Computed values

Within r2SCAN ΔSCF on r2SCAN+rVV10 geometries, a C atom (bonded to 2 H and 2 C; one of 2 alike) of intact adsorbed trimethyl(pyrrolidino)silane on amorphous Al2O3 with 7.2 OH groups/nm² (θ = 0.90 nm⁻²) (remark: not checked against measurements; one small patch, and a learned potential made the glass; the surface is metastable, as it has a lower form; a bond of the surface opens) is found to have a core-level C 1s binding-energy shift (relative to C bonded to 2 H and 2 C in gaseous SiMe3(NC4H8)) of 0.21 eV, an initial-state part of the C 1s shift (relative to C bonded to 2 H and 2 C in gaseous SiMe3(NC4H8)) of 0.99 eV and a final-state (screening) part of the C 1s shift (relative to C bonded to 2 H and 2 C in gaseous SiMe3(NC4H8)) of -0.78 eV.
HCOOH* → HCOO* + H* on Rh(111) precovered with 4.0 C/nm² (cell cross-section 1.01 nm^2) was studied in optB88-vdW//rev-vdW-DF2 (remark: the same calculation in rev-vdW-DF2 missed its lab check on clean surfaces' barriers; the clean surface's value is doubtful), where its energy of the transition state less that on the clean surface, both relative to the gas equals 0.20 eV.
Nb3 S4 (P63/m) (r²SCAN geometry) was studied in LAK, where its mean Fermi velocity equals 2.80 ×10⁵ m/s.
Within ωB97X-D3(BJ), gaseous SiMe(OH)3⁺ (doublet, cation of: trihydroxy(methyl)silane) is found to have a Si-C distance of 2.212 Å, a Si-O distance (center to ligand) of 1.589 Å, a C-Si-O angle of 99 degrees, a smallest O-Si-O angle of 117 degrees and a largest O-Si-O angle of 118 degrees.
the gas-phase electron-impact dissociative ionization SbFBr2 + e⁻ → F⁺ + SbBr2 + 2e⁻ was studied in PBE0-D3(BJ)//ωB97X-D3(BJ) (remark: not checked against measurements), where its thermochemical threshold energy at 0 K equals 21.82 eV.
Within HSE06 on r2SCAN geometries, an O atom (bonded to 2 In and 1 Zn; 2.55 Å from the defect) at an O vacancy holding one H (charge -1; as H on metal; the missing O was bonded to 2 In, 1 Ga and 1 Zn; nearest metals Zn at 1.7 Å, Ga at 1.7 Å, In at 2.0 Å, In at 2.3 Å and Zn at 3.2 Å) in InGaZnO4 quenched into the amorphous state at 3 K ps⁻¹ (remark: such values missed their lab check; a learned potential made the glass; it may ionize in a larger cell; metals trap two of the electrons, and in HSE06 such forms are almost never as stable as charge +1) is found to have a quadrupole coupling C_Q of ¹⁷O of 5.33 MHz.
Within DD-r2SCAN, Sn on Hf's site next to a vacancy of O in monoclinic HfO2 (P21/c) (in its lowest form at each charge) (remark: not checked against measurements) is found to have a relaxation volume (charge -1, Fermi level at the valence band top) of 6.1 Å³ and a relaxation volume (charge -1, Fermi level at the conduction band bottom) of 4.9 Å³.
Within harmonic transition-state theory on rev-vdW-DF2, the reaction Ti(N(CH3)2)2(HCl)(NH2)* → Ti(N(CH3)2)2(NH2)* + HCl* on N/Ti-terminated TiN(100) (remark: this method missed its lab check on barriers; only an estimate, as no saddle converged; a reactant or product has no intact minimum; further bonds break past the saddle) is found to have a log10 of the forward rate constant in s⁻¹ (200 °C) of 11.2, a log10 of the forward rate constant in s⁻¹ (300 °C) of 11.6 and a log10 of the forward rate constant in s⁻¹ (400 °C) of 12.0.